According to r2SCAN with HSE06 band edges, a C atom occupying an O lattice site (CO) in ceria (CeO2) (at the chemical-potential limit giving the lowest formation energy, Δμ(C) = 0 eV, Δμ(O) = -3.28 eV (elemental references)) (remark: not checked against measurements) has a formation energy in the +4 charge state with the Fermi level at the valence band maximum of -6.54 eV, a formation energy in the +3 charge state with the Fermi level at the valence band maximum of -3.58 eV, a formation energy in the +2 charge state with the Fermi level at the valence band maximum of -1.39 eV, a formation energy in the +1 charge state with the Fermi level at the valence band maximum of 1.10 eV, a formation energy in the -1 charge state with the Fermi level at the valence band maximum of 7.27 eV and a formation energy in the -2 charge state with the Fermi level at the valence band maximum of 9.78 eV. At the r2SCAN with HSE06 band edges level, interstitial Zn (Zn_i) in Al3As4In in P-43m (ordered alloy, at the chemical-potential limit that minimizes the defect formation energy, μ_Zn = 0 eV referenced to the element) (remark: a lower state may be missing; not checked against measurements) shows a formation energy in the +2 charge state with the Fermi level at the valence band maximum of -0.09 eV, a formation energy in the +1 charge state with the Fermi level at the valence band maximum of 1.36 eV, a formation energy in the 0 charge state with the Fermi level at the valence band maximum of 2.55 eV and a midgap formation energy of 2.06 eV. According to HSE, interstitial Ar (Ar_i) in rhombohedral Bi2Se3 (each chemical potential set to the energy per atom of the pure element) (remark: a lower state may be missing; the guest may have taken a host atom's site; not checked against measurements) has a formation energy in the +2 charge state with the Fermi level at the valence band maximum of 1.90 eV. According to r2SCAN with HSE06 band edges, a Mo atom occupying a Si lattice site (MoSi) in CN4Si2 in Aea2 (Δμ_Mo = -1.71 eV, Δμ_Si = -2.98 eV, relative to the elemental phases) (remark: the host itself is unstable; the chemical potentials are unsure; an unsure finite-size correction; not checked against measurements) has a formation energy in the -3 charge state with the Fermi level at the valence band maximum of 16.85 eV and a formation energy in the -4 charge state with the Fermi level at the valence band maximum of 22.70 eV. At the r2SCAN with HSE06 band edges + a hydrogenic model with r2SCAN's band mass level, Al on Zn's site in MgZn3Se4 in P-43m (an ordered alloy, in the growth that favours it most, with chemical potentials relative to the elements of -0.07 eV for Al and 0 eV for Zn) (remark: not checked against measurements) shows a formation energy in the 0 charge state with the Fermi level at the valence band maximum of 0.88 eV. At the HSE level, a C atom occupying an O lattice site (CO) in MgO2Zn in Pmc21 (ordered alloy, substitution at a 2a site surrounded by 2 magnesium and 2 zinc atoms on average 1.98 Å away, atoms exchanged with the pure elemental phases) (remark: an unsure finite-size correction; not checked against measurements) shows a formation energy in the +6 charge state with the Fermi level at the valence band maximum of -0.53 eV. At the r2SCAN with HSE06 band edges + a polaron self-interaction correction level, a Cu atom occupying an In lattice site (CuIn) in AlInP2 in P-4m2 (at the chemical-potential limit giving the lowest formation energy, Δμ(Cu) = -0.08 eV, Δμ(In) = -0.54 eV (elemental references)) (remark: not checked against measurements) shows a formation energy in the -1 charge state with the Fermi level at the valence band maximum of 2.30 eV and a midgap formation energy of 1.17 eV. At the r2SCAN+rVV10 with HSE06 band edges level, a Mo atom occupying an Al lattice site (MoAl) in AlGaSb2 in P-4m2 (chemically ordered alloy, growth conditions giving the lowest formation energy, Δμ(Mo) = -0.18 eV, Δμ(Al) = -0.48 eV with respect to elemental Mo and Al) (remark: not checked against measurements) shows a formation energy in the +1 charge state with the Fermi level at the valence band maximum of 2.18 eV, a formation energy in the 0 charge state with the Fermi level at the valence band maximum of 2.86 eV, a formation energy in the -1 charge state with the Fermi level at the valence band maximum of 3.82 eV and a midgap formation energy of 2.73 eV.